{"formula": "MoOCl₄ adsorbed on the clean NiAl(110) surface", "case": "associative (non-dissociative) adsorption at 1.08 nm⁻²", "xc": "r2SCAN+rVV10 in VASP", "remark": "this method missed its lab check; at best metastable, as a reacted form is lower in r2SCAN+rVV10", "adsorption energy, defined as E(adsorbate/surface) − E(surface) − E(free adsorbate) [eV]": -3.24}
{"formula": "third transition state in the aqueous cleavage of the Si-H bond of Si(AsH2)(SiH3)(OH)-H (a cluster model of silicon with arsenic) by F⁻", "case": "3 further explicit waters, etchant at 1 mol/L, associative path; at this point: H transfer", "xc": "ωB97M-V/SMD//B3LYP-D4", "IAO charge on the central Si atom [e]": 1.21, "net atomic charge of the leaving H from IAO population analysis [e]": -0.38}
{"formula": "non-crystalline Ga-Zn oxide of metal composition Ga:Zn = 2:1", "case": "O atom (of those within 4 Å) whose 1s level changes most at interstitial H (charge -1)", "xc": "r2SCAN ΔSCF", "remark": "not checked against measurements; a learned potential made the glass; most sites include a lasting rearrangement of the glass; most sites probably have a lower form", "O 1s binding energy shift scatter (1σ, 6 sites) [eV]": 0.58}
{"formula": "gas-phase conversion of Ga(CH₃)₃ to Ga(SiH₃)(CH₃)₂ via silylation by SiH₄ with release of CH₄", "xc": "r2SCAN-D4//ωB97X-D3(BJ)", "remark": "not checked against measurements", "ΔH‡(298 K) relative to separated reactants on the singlet surface [kJ/mol]": 115.9}
{"formula": "an α-In2Se3-type monolayer of Ga2Se3", "case": "at +4% biaxial strain, relaxed from a polar start, fourfold metal below and sixfold above", "xc": "HSE06 on r2SCAN+rVV10 geometries", "remark": "not checked against measurements; another form is lower than the polar one", "2D electric polarization along the upward surface normal [pC/m]": -10.64, "ΔV (vacuum above minus vacuum below) [V]": -1.202}
{"formula": "H₃O⁺-mediated Si–O bond hydrolysis in Si(OSiH₃)₃–OSiH₃ (SiO₂ cluster model) in aqueous solution", "case": "with 3 extra explicit water molecules and 1 M etchant, via an associative route", "xc": "B3LYP-D4/C-PCM", "remark": "this method missed its lab check; the vibrations don't confirm a saddle; probably too high, as the hydronium must stay beside the bond", "G(top) − G(bottom) at 25 °C for the two points that set the ωB97M-V barrier [kJ/mol]": 105.1}
{"formula": "Al adsorbed on free-standing single-layer h-BN", "xc": "HSE06", "most stable charge state for EF at midgap [e]": 0.00, "highest accessible stable charge state q [e]": 1, "q_min (stable charge states) [e]": -1}
{"formula": "Cu", "sg": "Fm3̄m, No. 225", "case": "interstitial C at the dislocation whose line lies at 60° to its 1/2⟨110⟩ Burgers vector, dislocation with b = 1/2⟨110⟩ lying along ⟨110⟩ in the (111) slip plane, defect–image distance 7.6 Å along the line", "xc": "RPBE on PBEsol geometries", "remark": "the same calculation in r2SCAN missed its lab check", "defect–dislocation binding energy, positive for attraction [eV]": 0.32}